Computed values

a free-standing (101) film of 5 cation layers cut from tetragonal (P42/nmc) Hf0.5Zr0.5O2, indexed on a 3.6 × 3.6 × 5.2 Å cell, Hf and Zr in alternate planes, with 6 H2O taken up on each face per 45 Å² cell; LDA on r2SCAN+rVV10 geometries (remark: not checked against measurements; some molecules are loosely bound and turn easily; sensitive to the arrangement of H); absolute electrostatic potential energy difference between the vacuum regions on either side of the slab: 0.07 eV
slab model of the orthorhombic Pbcn ZrO2 (100) surface (free-standing, 6 cation layers), indexed on a 5.0 × 5.6 × 5.2 Å cell, with 1 H2O taken up on each face per 29 Å² cell; HSE06 on r2SCAN+rVV10 geometries (remark: not checked against measurements; the Pbcn crystal isn't quite a minimum; sensitive to the arrangement of H); absolute electrostatic potential energy difference between the vacuum regions on either side of the slab: 0.00 eV; change in ionization potential relative to the bare film (from the bulk VBM, averaged over both surfaces): -0.89 eV
free-standing (111) slab of monoclinic (P21/c) HfO2 with 5 cation layers, with 2 × (O replaced by NH) on each face per 49 Å² cell; PBEsol on r2SCAN+rVV10 geometries (remark: not checked against measurements; sensitive to the arrangement of H); absolute electrostatic potential energy difference between the vacuum regions on either side of the slab: 0.00 eV
c-CeO2(100) (fluorite, Fm-3m, free-standing slab, 6 cation layers), with 3 H2O taken up on each face per 29 Å² cell; HSE06 on r2SCAN+rVV10 geometries (remark: not checked against measurements; some molecules are loosely bound and turn easily; sensitive to the arrangement of H); absolute electrostatic potential energy difference between the vacuum regions on either side of the slab: 0.29 eV; change in ionization potential relative to the bare film (from the bulk VBM, averaged over both surfaces): -0.69 eV
β-Ga2O3 film (C2/m phase, (-201) orientation, free-standing, 6 cation layers), indexed on a 12.2 × 3.0 × 5.8 Å cell, 2×1 cell, with 4 HF taken up on each face per 45 Å² cell; LDA on r2SCAN+rVV10 geometries (remark: not checked against measurements; sensitive to the arrangement of H); absolute electrostatic potential energy difference between the vacuum regions on either side of the slab: 0.00 eV